Computed values

crystal  symmetry  system  method  remark  result
reaction GaCl(PH3)(g) + e⁻ → GaCl⁻(g) + PH3⁺(g) + e⁻  -  -  PBE0-D3(BJ)//ωB97X-D3(BJ)  not checked against measurements  thermodynamic energy threshold E_thr at 0 K 9.64 eV
a-InGaZnO4 with a surface OH coverage of 6.9 per nm²  -  reaction HfCl4 → HfCl3* + Cl* at a full inhibitor layer of aniline (bound by aniline + OH* → C6H6N* + H2O; 4.3 per nm²), 1.16 nm² cell, gas at 10 Pa  transition-state theory on optB88-vdW//r²SCAN+rVV10  not checked against measurements; an unconfirmed saddle; one patch of a glass that a learned potential made; the slab has a lower form; with estimated vibrations  log10 of the rate constant from the adsorbed state in s⁻¹ at 250 °C -4.3
removal of one fluorine atom from an isolated CF3NO molecule to leave CF2NO  -  parent molecule: trifluoronitrosomethane  B2GP-PLYP-D3(BJ)//ωB97X-D3(BJ)  not checked against measurements  bond dissociation energy at 0 K 4.22 eV
amorphous Y2O3 on an amorphous SiO2 substrate  -  O atom (bonded to 2 Si at 1.60 Å with an angle of 138°; 6.1 Å into the amorphous SiO2 from the interface) in a stack  PBEsol ΔSCF on HSE06 geometries  atoms' shifts narrowly missed their lab check; one small model of the interface; includes this model's interface dipole  EB − ⟨EB⟩ for O 1s (average taken inside the amorphous Y2O3) 3.44 eV; O 1s BE shift due to initial-state effects, relative to the average BE inside the a-Y2O3 layer 1.50 eV; ΔBE(O 1s) from final-state screening (vs. a-Y2O3 interior average) 1.94 eV
wurtzite Al0.67Sc0.33N doped with 8.33% Gd on the cation sites  -  stress-free, one quasi-random Al28Sc16Gd4N48 cell, single domain  r²SCAN+rVV10  this method missed its lab check  piezoelectric coefficient d33 24.4 pm/V; piezoelectric coefficient d31 -9.3 pm/V; piezoelectric coefficient d15 -3.2 pm/V; d33,f (clamped film, along c) 12.39 pm/V
HCOO adsorbed on Mo(111)  -  -  r²SCAN+rVV10//rev-vdW-DF2  the same calculation in rev-vdW-DF2 missed its lab check  E_f [H2O(g)/CH4(g)/H2(g) reference] -0.23 eV
formation of Cl⁻ and neutral InCl2(py) by DEA to InCl3(py) in the gas phase  -  py: pyridine  r²SCAN-D4//ωB97X-D3(BJ)  not checked against measurements  thermodynamic energy threshold E_thr at 0 K 0.38 eV
a-GaZnO (Ga:Zn = 5:1)  -  Zn atom (bonded to 4 O; 2.85 Å from the defect) at an O vacancy (charge +2; the missing O was bonded to 3 Ga and 1 Zn; nearest metals Ga at 2.1 Å, Ga at 2.3 Å, Ga at 2.8 Å, Zn at 2.9 Å and Ga at 3.1 Å)  r2SCAN meta-GGA  not checked against measurements; a learned potential made the glass; includes a lasting rearrangement of the glass; without the cell's charged background, about 0.2 eV higher per unit of positive charge; with the core hole its sign may differ  Zn 1s binding energy shift in the initial-state approximation, relative to the Zn mean in the pristine film 0.24 eV; initial-state chemical shift of the Zn 1s XPS binding energy from the same atom's defect-free value 0.07 eV
amorphous InGaZnO_x (In/Ga/Zn molar ratio 1/3/2)  -  O atom (bonded to 1 In and 2 Ga; 3.11 Å from the defect) at an O vacancy (charge 0; the missing O was bonded to 2 Ga and 1 Zn; nearest metals Ga at 1.6 Å, Ga at 1.7 Å, Zn at 1.8 Å, Ga at 3.7 Å and Zn at 3.9 Å)  LAK on r²SCAN geometries  such values missed their lab check; a learned potential made the glass  ¹⁷O quadrupole coupling constant (C_Q) 4.27 MHz
bare MgO(100)  -  Si atom (bonded to 4 Cl, and to O of the surface) of intact adsorbed SiCl4, coverage 0.71 per nm²  r²SCAN on r²SCAN+rVV10 geometries  a bond of the surface opens  ground-state QTAIM charge of Si 2.91 e; Bader charge on core-ionised Si, counting the hole's positive charge 2.27 e; Bader electron gain ΔN of the adsorbate in response to core ionization (overestimates the transferred charge) 0.33
Ge-doped rutile TiO2 (1 Ge replacing Ti in 8 formula units)  -  (101) film clamped to the lattice of MoO2, space group P1, the ideal rutile cell's axes, single domain at 0 K and fixed strain  r²SCAN+rVV10 with PBEsol's Born charges and ε∞  this method missed its lab check; the cell is polar, so this may be a frozen ferroelectric's response; undoped rutile TiO2 comes out much too soft  average total (electronic + ionic) dielectric constant 101; static out-of-plane permittivity 88.6; εa(0) 89.4; static dielectric constant along b 94.0; static dielectric constant along c 120
gas-phase reaction SeH(NHtBu) → Se + tBuNH2  -  -  ωB97M(2)//PBE0-D3(BJ)  not checked against measurements; the products need a change of spin  single-step enthalpy barrier at 298 K 142.4 kJ/mol
wurtzite ZnO doped with 25% Cd on the cation sites  -  (0001) film at -1% biaxial strain, one quasi-random Zn36Cd12O48 cell  r²SCAN+rVV10  this method missed its lab check  ε∞ (E ⊥ c) 5.05; optical dielectric constant along the c-axis 5.12
W (110), bare  -  reaction Mo(CO)6 → Mo(CO)6* (between the inhibitors) at a full inhibitor layer of butyl(dimethylamino)dimethylsilane (bound by SiMe2(nBu)(NMe2) → SiC8H20N* + ½ H2; 2.0 per nm²), 1.48 nm² cell, gas at 10 Pa  transition-state theory on optB88-vdW//r²SCAN+rVV10  not checked against measurements; from a constrained structure, not a true saddle; the inhibitors move aside, over an unknown barrier; the top may be a constrained point on the way into the layer; with estimated vibrations  lg(r_net / s⁻¹) per site, competing pathways excluded, T = 150 °C -16.7; lg(r_net / s⁻¹) per site, competing pathways excluded, T = 250 °C -13.9; lg(r_net / s⁻¹) per site, competing pathways excluded, T = 350 °C -12.0
cubic boron phosphide  -  N_{P}, neutral  r2SCAN meta-GGA  -  distance of the nitrogen atom from its nominal lattice position 0.00 Å
Fe_6 on graphene  -  lowest heaped or upright form  r²SCAN+rVV10  -  shortest Fe-Fe distance in the cluster 2.33 Å; shortest interatomic distance to C in the surface 2.19 Å; Q_Bader of the cluster 0.99 e; sum of the Hirshfeld spin moments of the cluster atoms 18.6 μB; adhesion energy from a single-point free-cluster reference at the supported geometry (positive if bound) 1.34 eV
RuAl  Pm-3m  (430) surface, unreconstructed, vicinal to (110), second lowest-energy edge termination in PBEsol at midway chemical potentials, whose least coordinated atom is Ru with 8 neighbours, with 0.5 fewer Al atoms per period than the crystal and its terraces would have  LDA on rescaled PBEsol geometries  not checked against measurements  E_surf (chemical potentials midway between the pure elements' limits) 3.11 J m-2
Dy-doped monoclinic HfO2 (P21/c) with Dy on 12.5% of cation sites and charge-compensating vacancies on 3.12% of O sites  -  stress-free, one quasi-random Hf28Dy4O62 cell  r²SCAN+rVV10  -  Z*(Dy), mean 3.92 e; Z*(Hf), mean 5.07 e; Z*(O), mean -2.54 e
CH2C(a) → CH2(a) + C(a), CoSi2(111), Si termination  -  -  harmonic transition-state theory on rev-vdW-DF2  this method missed its lab check on barriers; the surface itself rearranges  log10(kf/s⁻¹) at 200 °C -2.5; log10(kf/s⁻¹) at 300 °C 0.0; log10(kf/s⁻¹) at 400 °C 1.8; log10(k_rev/s⁻¹) at 300 °C, per site at unit coverages 7.6
amorphous InGaZnO_x (In/Ga/Zn molar ratio 5/1/6)  -  O atom (bonded to 3 In and 1 Ga at 1.90 to 2.41 Å), defect-free, quenched sample 3  LAK on r²SCAN geometries  such values missed their lab check; a learned potential made the glass  ¹⁷O quadrupole coupling constant (C_Q) 2.56 MHz
gaseous PCl2(NCO)  -  name: dichloro(isocyanato)phosphine  binary-encounter-Bethe (BEB) theory on Hartree-Fock orbitals with an ωB97M-V threshold  not checked against measurements  Maxwellian EII rate coefficient at kT_e = 2 eV 1.9e-16 m³/s; Maxwellian EII rate coefficient at kT_e = 3 eV 1.8e-15 m³/s; Maxwellian EII rate coefficient at kT_e = 5 eV 1.3e-14 m³/s; Maxwellian EII rate coefficient at kT_e = 10 eV 7.7e-14 m³/s
H loss from adsorbed CH2NH to give CHNH* and H* on β-Mo2N(001) with Mo/N termination  -  -  harmonic transition-state theory on RPBE//rev-vdW-DF2  -  log10(kf/s⁻¹) at 200 °C 9.5; log10(kf/s⁻¹) at 300 °C 10.2; log10(kf/s⁻¹) at 400 °C 10.6; log10(k_rev/s⁻¹) at 300 °C, per site at unit coverages 9.0; log10 of the reaction probability per gas-surface collision at 300 °C 0.0
a-GaZnO (Ga:Zn = 1:2)  -  Zn atom (bonded to 4 O and 1 H; to 4 O without the defect; 2.23 Å from the defect) at interstitial H (charge -1; as H on metal; nearest metals Ga at 1.5 Å, Zn at 2.2 Å, Zn at 2.3 Å, Zn at 2.9 Å and Zn at 3.4 Å)  r2SCAN meta-GGA  not checked against measurements; a learned potential made the glass; usually not the lowest form at this charge; without the cell's charged background, about 0.2 eV higher per unit of positive charge; with the core hole its sign may differ  Zn 1s binding energy shift in the initial-state approximation, relative to the Zn mean in the pristine film -0.37 eV; initial-state chemical shift of the Zn 1s XPS binding energy from the same atom's defect-free value -0.07 eV
wurtzite-type GaN doped with zinc on 2.08% of the cation sites and oxygen on 2.08% of the anion sites  -  stress-free, one quasi-random Ga47ZnN47O cell  HSE06 hybrid DFT  this method missed its lab check  calculated energy gap (counting any defect levels) 3.15 eV
wurtzite gallium nitride  P63mc  Sb_{N}, charge +2, spin 1, about C1 symmetry  HSE06 hybrid DFT  the ground state is unsure  summed spin population Σρ(Ga) 0.31 electrons; summed spin population Σρ(N) 0.87 electrons; summed spin population Σρ(Sb) 0.83 electrons
single B-for-Ni substitution in the outermost atomic layer of the Ni-terminated (100) facet of δ-Ni2Si  -  axes b < a < c  rev-vdW-DF2  this method missed its lab check on pure metals  energy change on moving the impurity to this site from an equivalent site 4.4 Å below the surface -1.82 eV
amorphous SiO2 surface at a coverage of 4.1 OH per nm²  -  O atom (in C8H20HfO4; bonded to C and Hf; one of 3 alike) of reacted Hf(OEt)4 (split into C6H15HfO3 (on O) and C2H5O (on Si)), coverage 0.34 per nm²  r²SCAN ΔSCF on r²SCAN+rVV10 geometries  not checked against measurements; one small patch, and a learned potential made the glass; the surface is metastable, as it has a lower form; other products may be lower  core-level O 1s binding-energy shift (relative to O bonded to C and Hf in gaseous Hf(OEt)4) -0.27 eV; initial-state part of the O 1s shift (relative to O bonded to C and Hf in gaseous Hf(OEt)4) 0.30 eV; final-state (screening) part of the O 1s shift (relative to O bonded to C and Hf in gaseous Hf(OEt)4) -0.57 eV
AlP  F-43m  intrinsic stacking fault on (111)  LDA on r²SCAN geometries  -  fault energy per unit area 13.4 mJ/m²
Sn(NMe2)4 adsorbed on chlorinated rutile TiO2(110), with 2.6 terminal Cl and 2.6 bridging Cl per nm²  -  coverage 0.87 per nm², intact  RPBE-D3//r²SCAN+rVV10  not checked against measurements; the gap nearly closes, so it's sensitive to the cell and method; depends on the slab's thickness; a bond of the surface opens  binding energy to the surface (negative if bound) -1.28 eV
wurtzite AlN doped with 33.3% Sc on the cation sites  -  (0001) film at 0% biaxial strain, one quasi-random Al32Sc16N48 cell, uniform polarization reversal through the layered hexagonal structure  HSE06 on r²SCAN+rVV10 geometries  -  calculated energy gap (at the transition state) 2.49 eV
rhombohedral Ca2Pd3Ge  R-3m  -  HSE06 hybrid DFT  not checked against measurements  ballistic conductance per unit area across the (0001) plane 0.350 ×10¹⁵ S/m²; ballistic conductance per unit area across the (10-10) plane 0.238 ×10¹⁵ S/m²; ballistic conductance per unit area across the (11-20) plane 0.239 ×10¹⁵ S/m²; ballistic conductance per unit area across the (10-11) plane 0.252 ×10¹⁵ S/m²; ballistic conductance per area, mean over all planes 0.284 ×10¹⁵ S/m²
surface reaction HCOOH(ads) + F(ads) → HCOO(ads) + HF(ads) on Ir(211)  -  -  harmonic transition-state theory on optB88-vdW//rev-vdW-DF2  the same calculation in rev-vdW-DF2 missed its lab check on barriers; a lower minimum than the products' lies just after the saddle; the saddle is mainly another motion than the bond's breaking  log10(k_rev/s⁻¹) at 300 °C, per site at unit coverages 8.2